First-principles data

compound & space group & system & method & remark & work function φ [eV] & observed \\
\hline
(001)-oriented CaGa$_{2}$Sn surface & #62 & thickness t = 11.3 Å & HISS & - & 4.26 & - \\
HfSeTe & #8 & two-dimensional (2D) nanosheet, 2-layer & DFT (LDA) & - & 5.09 & - \\
Bi$_{2}$Ni$_{3}$Te$_{2}$ & - & thin (001)-oriented layer, film thickness ~12 Å, plane indexed on the ordered lattice, P replacing the outermost Bi atoms & hybrid DFT (HSE06) & - & 4.93 & - \\
(110)-oriented AgPdZn$_{2}$ surface & #123 & thickness t = 4.0 Å & hybrid DFT (HSE06) & - & 4.42 & - \\
CSb$_{2}$Ta$_{2}$ & #166 & two-dimensional (2D) nanosheet, 1-layer-thick film & r²SCAN+D3(BJ) & doubtful & 4.49 & - \\
(10$\bar{1}$0)-oriented Cu$_{7}$Ni$_{2}$ surface & #162 & thickness t = 3.7 Å & DFT (r2SCAN) & - & 4.39 & - \\
(100)-oriented Ba$_{2}$PSb$_{2}$Sc$_{2}$ surface & #139 & thickness t = 7.4 Å & r²SCAN+SOC & - & 2.89 & - \\
(001)-oriented lanthanum titanium trioxide surface & #12 & thickness t = 17.5 Å & DFT (LDA) & - & 2.77 & - \\
(010)-oriented CrIrNi surface & #11 & thickness t = 8.3 Å & TM & - & 5.26 & - \\
BaAu5 & P6/mmm & (10-10) surface, 12.0 Å film & r²SCAN+rVV10 & - & 4.75 & - \\
(110)-oriented gold surface & #12 & thickness t = 9.9 Å & HISS+SOC & - & 5.38 & Au (fcc, Fm-3m): work function = 5.2 eV (single crystal, (110) face) \\
(11$\bar{2}$0)-oriented BaCoLa$_{2}$ surface & #164 & thickness t = 8.1 Å & DFT (r2SCAN) & - & 2.54 & - \\
(001)-oriented CoNi$_{2}$Se$_{4}$ surface & #12 & thickness t = 15.9 Å & DFT-PBEsol & - & 5.20 & - \\
(110)-oriented Co$_{8}$V surface & #139 & thickness t = 5.2 Å & DFT (r2SCAN) & doubtful & 4.35 & - \\
rutile VO2 & P42/mnm & (101) surface, 4.8 Å film & PBEsol+SOC & - & 5.13 & VO2 (P21/c): work function = 4.81 eV \\
(001)-oriented CuNi surface & #12 & thickness t = 7.7 Å & DFT (LDA) & - & 4.60 & - \\
RhNi3 & Pm-3m & (111) surface, 8.2 Å film & DFT (LDA) & - & 5.49 & - \\
(010)-oriented C$_{6}$Hf$_{5}$Sc surface & #12 & thickness t = 14.7 Å & hybrid DFT (HSE06) & - & 3.86 & - \\
Hf4C3N & P4/mmm & (110) surface, 9.2 Å film & DFT-PBEsol & - & 3.52 & - \\
(001)-oriented Ca$_{4}$Ir surface & #141 & thickness t = 4.0 Å & DFT (r2SCAN) & doubtful & 2.62 & - \\
(110)-oriented As$_{2}$Ca$_{2}$Pt surface & #12 & thickness t = 7.9 Å & r²SCAN-L & - & 4.01 & - \\
LaTi2Ga4 & I4/mmm & (101) surface, 12.7 Å film & r²SCAN+SOC & - & 4.39 & - \\
Fe3Ir & - & (100) film, about 8 Å thick ({0001} on the underlying hexagonal axes), with Co for the outermost Fe & HISS & doubtful & 4.80 & - \\
(11$\bar{2}$0)-oriented Co$_{3}$PdTi$_{4}$ surface & #166 & thickness t = 4.2 Å & DFT (r2SCAN) & doubtful & 4.08 & - \\